1. PbAt2 (P63mc), sheet, 4 layers: SCAN electron affinity 4.02 eV
2. WMo$_2$S$_3$Te$_3$ (Cm, monoclinic), 2D sheet, 1L: HSE06+D3(BJ) computed VBM–CBM gap 1.56 eV
3. CuAsSe (Pnma), (100) surface, 17.4 Å film: DFT (PBEsol) computed VBM–CBM gap 0.00 eV
4. NbWNi$_2$Ge$_2$ (Pmn2$_1$, orthorhombic): HSE06 hybrid DFT E$_f$ -0.33 eV atom⁻¹
5. Li$_2$MgGeTe$_4$ (I-4, tetragonal), neutral Li monovacancy (site 2 of 2), 32-site supercell, all Δμ = 0 relative to the elemental phases: r2SCAN meta-GGA defect formation energy 2.85 eV
6. Rb2In2SeS3 (Pm): DFT (PBEsol) effective mass of electrons 0.18 m_0
7. GaAl$_4$N$_5$ (I4/m, tetragonal), (110) slab, 4.6 Å thick film: vdW-DF3-opt2 (remark: doubtful: it includes the strain energy of another functional's geometry) surface energy γ 2.74 J/m^2
8. HfFe$_4$Al (F-43m, cubic), neutral Fe monovacancy, 24-site supercell, all Δμ = 0 relative to the elemental phases: r2SCAN meta-GGA (remark: doubtful) defect formation energy 2.01 eV
9. ScAsS$_3$ (P2$_1$/m, monoclinic): HSE06+D3(BJ) effective mass of electrons 0.54 m_0
10. Mo$_2$Ru$_3$Co (Cm, monoclinic): DFT (PBEsol) magnetization M 0.04 μB per atom
11. Heusler ZrCo$_2$Al, (110) slab, 4.2 Å thick film: DFT-LDA (remark: doubtful: it includes the strain energy of another functional's geometry) surface energy γ 2.07 J/m^2
12. HfMoGa$_6$ (P4/mmm, tetragonal), neutral Ga-on-Mo antisite defect, 32-site supercell, all Δμ = 0 relative to the elemental phases: r2SCAN+SOC defect formation energy 1.56 eV
13. WMo$_2$Ge$_6$ (Fmmm, orthorhombic), (010) slab, 8.2 Å thick film: MS1 work function φ 4.46 eV
14. Mg$_8$Pd$_2$Sn$_3$ (Cmmm, orthorhombic), (100) slab, 4.3 Å thick film: optB86b-vdW work function φ 3.67 eV
15. CdSbO2F (P21/m): PBEsol+D3(BJ) (remark: doubtful: it includes the strain energy of another functional's geometry) E$_f$ -1.56 eV atom⁻¹
16. Ba$_5$Zn$_3$Cd$_3$ (P-6m2, hexagonal): PET-OMat-S (machine-learned potential) Debye characteristic temperature from elastic data 118.2 K
17. Cd$_3$ZnS$_4$ (Cc, monoclinic): r2SCAN meta-GGA computed widest band gap in the vicinity of the Fermi level 1.688 eV, computed HOMO-LUMO energy gap ΔE$_{HL}$ 1.688 eV
18. K$_4$H$_3$F (I4/mmm, tetragonal): DFT (PBEsol) lowest optical phonon frequency at Γ (imaginary shown as negative) 88.85 1/cm, relative permittivity ε$_r$ (electronic contribution, averaged over directions) 2.618, polarization-averaged long-wavelength refractive index 1.618, linear birefringence (e-ray index minus o-ray index) -0.003
19. NbPd$_2$ (I4/mmm, tetragonal), (100) slab, 5.0 Å thick film: HSE06 hybrid DFT (remark: doubtful: it includes the strain energy of another functional's geometry) surface energy γ 2.24 J/m^2
20. Ir$_2$AgPt$_3$Ni$_2$Al$_8$ (Amm2, orthorhombic): DFT (PBEsol) mean atomic volume 13.7 A^3/atom
21. La$_2$Ag$_3$Zn$_4$In (P-4m2, tetragonal), neutral La-on-Zn antisite defect (site 1 of 3), 30-atom host supercell: optPBE-vdW density of states within about 0.4 eV of the Fermi energy 0.691 states/eV per atom
22. Zn$_4$Sb$_3$PI$_4$ (Cm, monoclinic): PBEsol+D3 mean atomic volume 31.0 A^3/atom
23. Zr$_3$NbGa$_2$C$_2$ (P3m1, trigonal), neutral C monovacancy (next to 6 Zr), 32-site supercell, all Δμ = 0 relative to the elemental phases: HSE06 hybrid DFT (remark: doubtful: it includes the strain energy of another functional's geometry) defect formation energy 3.27 eV
24. MgC2, (110) film, about 14 Å thick, with Si for the outermost C: HSE06 hybrid DFT electron affinity 3.54 eV
25. Pt$_5$S$_2$Se$_3$Te$_5$ (P3m1, trigonal), neutral Se-on-Pt antisite defect (site 2 of 5), 60-atom host supercell: HSE06+D3(BJ) density of states within about 0.4 eV of the Fermi energy 0.211 states/eV per atom
26. Cs6OTe2 (P-3), Sb substituting for Te, 1 in 6: DFT (PBEsol) largest local spin magnetic moment μ$_{spin}$ 0.257 μB
27. CsRbAuCl (R3m, rhombohedral), (11-20) slab, 9.6 Å thick film: r2SCAN+D3(BJ) surface energy γ 0.27 J/m^2
28. Pb4SeTe3 (C2/m), neutral Pb vacancy (site 2 of 5), 48-atom cell, from the pure elements: BEEF-vdW (remark: doubtful: it includes the strain energy of another functional's geometry) defect formation energy 1.94 eV
29. NaAlSi (P4/nmm), Ge substituting for Si, 1 in 8: r2SCAN meta-GGA unit cell dimension a 4.112 angstrom, c-axis lattice parameter 7.306 angstrom, average of the 4 shortest interatomic distances from the doping site 2.598 angstrom, relative change in volume per atom 0.286 %
30. BaZnTiSe$_4$ (P4/nbm, tetragonal), (100) slab, 16.3 Å thick film: BEEF-vdW (remark: doubtful: it includes the strain energy of another functional's geometry) surface energy γ 0.24 J/m^2
31. PtCuTe$_4$ (P2/m, monoclinic): DFT (PBEsol) density of states within about 0.4 eV of the Fermi energy 0.522 states/eV per atom
32. Nb$_4$VC$_2$N$_3$ (Amm2, orthorhombic), neutral N monovacancy (site 3 of 3), 50-atom host supercell: HSE06 hybrid DFT density of states within about 0.4 eV of the Fermi energy 0.385 states/eV per atom